Calculated properties

According to r2SCAN+rVV10, Pd2AgAu in P2/m has a calculated E_gap of 0.00 eV.